First-principles data

Crystal; System; Functional; Remark; Result
regular Si-Si bond near the SiO2/Si0.75Ge0.25(001) interface with Si0.75Ge0.25 strained to Si; 1.6 Å into the Si0.75Ge0.25 from interface 1, total charge 0, reaction: Si-Si + H2 → Si-H + H-Si; HSE06; "one path at one site in one model; the reactants have a lower arrangement; not checked against measurements"; "forward barrier 1.69 eV; reaction energy (final less initial state) 0.02 eV"
V_O near the SiO2/Si(001) interface; 0.0 Å into the Si from interface 1, total charge 0, reaction: Si-Si + H2 → Si-H + H-Si; RPBE; "one path at one site in one model; the reactants have a lower arrangement; not checked against measurements"; forward barrier 1.34 eV
O vacancy in the interfacial region of orthorhombic HfO2(100) on amorphous SiO2; 0.7 Å into the orthorhombic HfO2 from interface 1, total charge 0, reaction: among the atoms of the O vacancy + H2, a step that breaks O-Si and forms Hf-O and Hf-H; r²SCAN+rVV10; "one path at one site in one model; a more direct path may be much lower; the start was held apart, and is no minimum; a doubtful saddle; no saddle lies above both ends; not checked against measurements"; forward barrier 0.00 eV
a Si dangling bond (backed by three C) near the interface of Al2O3 on 4H-SiC(0001); 0.9 Å into the 4H-SiC from interface 1, the Si face, (0001), of 4H-SiC against Al2O3, total charge +1, reaction: Si-H + H on an anion → bare Si + H2; HISS; "one path at one site in one model; the H2 is bound to the site; a doubtful saddle; no saddle lies above both ends; the same calculation in HSE06 missed its lab check"; forward barrier 1.30 eV
a Si dangling bond (backed by two Si and one O) near the interface of HfO2/SiO2 on Si(001); 0.6 Å into the Si from interface 1, the upper (001) face of Si against SiO2, total charge 0, reaction: Si• + H2 → Si-H + H; HISS; "one path at one site in one model; the released atom ends up bonded, not free; the same calculation in HSE06 missed its lab check"; "forward barrier 1.37 eV; reverse barrier 0.86 eV; reaction energy (final less initial state) 0.52 eV"
O vacancy in the vicinity of the a-InGaZnO4/a-SiO2 interface (model no. 2); 5.4 Å into the amorphous SiO2 from interface 1, total charge 0, reaction: Si-Si + HCl → Si-Cl + H-Si; r2SCAN; "one path at one site in one model; may include a change elsewhere in the stack; not checked against measurements"; "forward barrier 1.66 eV; reverse barrier 1.39 eV; reaction energy (final less initial state) 0.27 eV"
regular bond between two silicon atoms near the Si(001)/Si4O5N2 interface; 1.0 Å into the Si from interface 1, total charge 0, reaction: Si-Si + H2O → Si-OH + H-Si; RPBE; "one path at one site in one model; not checked against measurements"; "forward barrier 2.12 eV; reverse barrier 1.66 eV; reaction energy (final less initial state) 0.46 eV"
regular Ge-Ge bond near the nitrogen-incorporated GeO2/Ge(001) interface; 1.1 Å into the Ge from interface 2, total charge 0, reaction: among the atoms of Ge-Ge + H2O, a step that breaks Ge-Ge and O-H and forms Ge-H and Ge-H; HISS; "one path at one site in one model; a more direct path may be much lower; not checked against measurements"; "forward barrier 2.45 eV; reverse barrier 1.38 eV"
near-interfacial nitrogen vacancy in the Al2O3/Al0.25Ga0.75N(0001) system; 4.0 Å into the Al0.25Ga0.75N from interface 1, the Ga face, (0001), of Al0.25Ga0.75N against Al2O3, total charge +2, reaction: H in the N vacancy → the vacancy + H on a nearby anion; r2SCAN; "one path at one site in one model; not checked against measurements"; forward barrier 2.28 eV
regular arsenic-arsenic bond near the interface of Al2O3 with the arsenic-terminated (001) face of In0.5Ga0.5As; 1.2 Å into the In0.5Ga0.5As from interface 1, the upper As-terminated (001) face of In0.5Ga0.5As against Al2O3, total charge +1, reaction: among the atoms of As-H-As, a step that breaks As-As and As-H and forms As-As, O-H and Al-O; HISS; "one path at one site in one model; a more direct path may be much lower; more than one step, with one saddle converged; not checked against measurements"; forward barrier 2.74 eV
missing O atom near the interface of amorphous Al2O3 with amorphous InGaZn4O7; 2.6 Å into the amorphous InGaZn4O7 from interface 2, total charge 0, reaction: the O vacancy + H2 → 2 H on its cations; HISS; "one path at one site in one model; the start differs between HSE06 and r2SCAN; not checked against measurements"; "forward barrier 1.35 eV; reaction energy (final less initial state) -0.20 eV"
oxygen atom at a regular site near the amorphous HfO2/amorphous InGa3Zn2O8 interface; 0.7 Å into the amorphous InGa3Zn2O8 from interface 2, total charge +1, reaction: O-H → H on another O, sought towards the channel's middle; HSE06; "one path at one site in one model; an end point may not be fully relaxed; may include a change elsewhere in the stack; not checked against measurements"; forward barrier 0.12 eV
an N vacancy near the interface of SiO2 on the polar faces of Al0.25Ga0.75N; 1.3 Å into the Al0.25Ga0.75N from interface 1, the metal face, (0001), of Al0.25Ga0.75N against SiO2, total charge +2, reaction: H in the N vacancy → the vacancy + H on a nearby anion; HSE06; "one path at one site in one model; may include a change elsewhere in the stack; not checked against measurements"; "forward barrier 1.47 eV; reverse barrier 2.18 eV; reaction energy (final less initial state) -0.72 eV"
an O vacancy near the interface of amorphous SiO2 on β-Ga2O3(-201); 1.0 Å into the β-Ga2O3 from interface 1, total charge 0, reaction: the O vacancy + H2 → 2 H on its cations; RPBE; "one path at one site in one model; not checked against measurements"; "forward barrier 1.79 eV; reverse barrier 1.49 eV; reaction energy (final less initial state) 0.30 eV"
regular Si-N bond near the interface of Si3N4 on Si(001); 0.5 Å into the Si from interface 1, total charge 0, reaction: Si-N + H2O → Si-OH + H-N; HISS; "one path at one site in one model; the start is hardly a minimum; not checked against measurements"; "forward barrier 0.06 eV; reaction energy (final less initial state) -0.78 eV"
a C dangling bond (backed by three Si) near the interface of SiO2 on the polar faces of 4H-SiC (model 3); 0.8 Å into the 4H-SiC from interface 2, the C face, (000-1), of 4H-SiC against SiO2, total charge 0, reaction: C• + H2 → C-H + H; LC-ωPBE; "one path at one site in one model; the same calculation in HSE06 missed its lab check"; "forward barrier 0.12 eV; reverse barrier 0.41 eV; reaction energy (final less initial state) -0.29 eV"